First-principles data

## In₂La₅ (space group Ibam, no. 72)
DFT-r2SCAN results
nearest neighbours (La–In): 3.30 Å
nearest neighbours (La–La): 3.50 Å

## AuRh₂Sc₂ (space group P4/mbm, no. 127)
DFT-r2SCAN results
nearest neighbours (Sc–Rh): 2.62 Å
nearest neighbours (Rh–Au): 2.79 Å

## RhNb₂Ta (space group P4₂/mmc, no. 131)
DFT-r2SCAN results
nearest neighbours (Nb–Nb): 2.55 Å
nearest neighbours (Ta–Ta): 2.59 Å
nearest neighbours (Nb–Rh): 2.87 Å

## CuNi₃ (space group R3̄m, no. 166)
DFT-r2SCAN results
nearest neighbours (Ni–Ni): 2.45 Å
nearest neighbours (Cu–Cu): 2.47 Å

## LaAm4O(BO3)3 (space group Cm)
DFT-r2SCAN results
nearest neighbours (B–O): 1.38 Å
nearest neighbours (La–O): 2.36 Å
nearest neighbours (Am–O): 2.42 Å

## Pb₂Cs₂Se₃ (space group C2/c, no. 15)
r2SCAN+rVV10 results
nearest neighbours (Pb–Se): 2.78 Å
nearest neighbours (Cs–Se): 3.58 Å

## Zn₂Au₂Sc (space group P2₁/m, no. 11)
DFT-r2SCAN results
nearest neighbours (Zn–Zn): 2.68 Å
nearest neighbours (Au–Zn): 2.72 Å
nearest neighbours (Sc–Au): 2.74 Å

## ScCuSb₂S₅ (space group Cmc2₁, no. 36)
r2SCAN+rVV10 results
nearest neighbours (Cu–S): 2.27 Å
nearest neighbours (Sb–S): 2.47 Å
nearest neighbours (Sc–S): 2.53 Å

## ZrNi₂Ge (space group Cmcm, no. 63)
DFT-r2SCAN results
nearest neighbours (Ni–Ge): 2.41 Å
nearest neighbours (Zr–Ge): 2.72 Å

## Ca2MgAu3Ga4 (space group P-4m2)
DFT-r2SCAN results
nearest neighbours (Au–Ga): 2.52 Å
nearest neighbours (Mg–Ga): 2.70 Å
nearest neighbours (Ca–Au): 3.22 Å

## RuNiY₂ (space group Fm3̄m, no. 225)
DFT-r2SCAN results
nearest neighbours (Y–Ni): 2.93 Å
nearest neighbours (Y–Ru): 2.93 Å

## Ag₂Mg₄Ca (space group P4₂/mnm, no. 136)
DFT-r2SCAN results
nearest neighbours (Mg–Ag): 2.81 Å
nearest neighbours (Ca–Ag): 3.21 Å

## YLaS₃ (space group Pnma, no. 62)
r2SCAN+rVV10 results
nearest neighbours (Y–S): 2.68 Å
nearest neighbours (La–S): 2.87 Å

## FePuC₂ (space group P4/nmm, no. 129)
DFT-r2SCAN results
nearest neighbours (C–C): 1.43 Å
nearest neighbours (Fe–C): 2.17 Å
nearest neighbours (Pu–C): 2.38 Å

## SnPd₂BaSb (space group P4/nmm, no. 129)
DFT-r2SCAN results
nearest neighbours (Pd–Sb): 2.72 Å
nearest neighbours (Pd–Sn): 2.74 Å
nearest neighbours (Ba–Pd): 3.56 Å

## AgOF₂ (space group C2, no. 5)
r2SCAN+rVV10 results
nearest neighbours (O–O): 1.21 Å
nearest neighbours (Ag–F): 2.09 Å

## Pb₂IBrF₂ (space group P4mm, no. 99)
r2SCAN+rVV10 results
nearest neighbours (Pb–F): 2.52 Å
nearest neighbours (Pb–Br): 3.18 Å
nearest neighbours (Pb–I): 3.36 Å

## GaCu₂Y₃ (space group P4/mmm, no. 123)
DFT-r2SCAN results
nearest neighbours (Y–Cu): 3.00 Å
nearest neighbours (Y–Ga): 3.08 Å

## Pt₃Cu₂O₈ (space group C2/m, no. 12)
r2SCAN+U results
nearest neighbours (Pt–O): 1.98 Å
nearest neighbours (Cu–O): 2.03 Å

## Ta4Pd (space group Fmmm)
DFT-r2SCAN results
nearest neighbours (Ta–Pd): 2.74 Å
nearest neighbours (Ta–Ta): 2.84 Å

## PdLi₈O₆ (space group R3̄, no. 148)
DFT-r2SCAN results
nearest neighbours (Li–O): 1.88 Å
nearest neighbours (Pd–O): 2.05 Å

## CsK2Na3I6 (space group C2/m)
r2SCAN+rVV10 results
nearest neighbours (Na–I): 3.18 Å
nearest neighbours (K–I): 3.50 Å
nearest neighbours (Cs–I): 3.66 Å

## PuPa₂Tl₃Te₆ (space group C2/m, no. 12)
r2SCAN+rVV10 results
nearest neighbours (Pa–Te): 3.11 Å
nearest neighbours (Pu–Te): 3.16 Å
nearest neighbours (Tl–Te): 3.40 Å

## Al₄CoFeY₂ (space group Amm2, no. 38)
DFT-r2SCAN results
nearest neighbours (Co–Al): 2.46 Å
nearest neighbours (Fe–Al): 2.51 Å
nearest neighbours (Y–Co): 2.82 Å
nearest neighbours (Y–Fe): 2.84 Å

## ScNiLaS₃ (space group P2₁/m, no. 11)
DFT-r2SCAN results
nearest neighbours (Ni–S): 2.25 Å
nearest neighbours (Sc–S): 2.50 Å
nearest neighbours (La–S): 2.92 Å

## InNa₂SbCl₆ (space group R3, no. 146)
r2SCAN+rVV10 results
nearest neighbours (Sb–Cl): 2.59 Å
nearest neighbours (Na–Cl): 2.71 Å
nearest neighbours (In–Cl): 3.13 Å

## BaSr14Ca (space group P4/mmm)
DFT-r2SCAN results
nearest neighbours (Sr–Ca): 4.09 Å
nearest neighbours (Sr–Sr): 4.11 Å
nearest neighbours (Ba–Sr): 4.21 Å

## InPd₄Y₂Ge₃ (space group P4̄m2, no. 115)
DFT-r2SCAN results
nearest neighbours (Pd–Ge): 2.40 Å
nearest neighbours (Pd–In): 2.64 Å
nearest neighbours (Y–Ge): 3.19 Å

## TiMo3Mn2B4 (space group Amm2)
DFT-r2SCAN results
nearest neighbours (B–B): 1.80 Å
nearest neighbours (Mn–B): 2.33 Å
nearest neighbours (Mo–B): 2.33 Å
nearest neighbours (Ti–B): 2.34 Å

## SnAg₂Ba₅ (space group I4/mcm, no. 140)
DFT-r2SCAN results
nearest neighbours (Ag–Ag): 2.88 Å
nearest neighbours (Ba–Ag): 3.53 Å
nearest neighbours (Ba–Sn): 3.75 Å

## Ba2C2At (space group C2/c)
r2SCAN+rVV10 results
nearest neighbours (C–C): 1.28 Å
nearest neighbours (Ba–C): 2.78 Å
nearest neighbours (Ba–At): 3.67 Å

## ZrHf₂S (space group Cmcm, no. 63)
DFT-r2SCAN results
nearest neighbours (Hf–S): 2.64 Å
nearest neighbours (Zr–S): 2.80 Å